Calculated properties

Li2TeO3 (lithium tellurite) in P321
functional: DFT (PBEsol)
ΔEf: -1.50 eV/atom

InCd2AgS4 in I-42m, -4.5% biaxial strain in the (001) plane
functional: r2SCAN+D3(BJ)-ATM
atomic volume: 24.0 Å^3/atom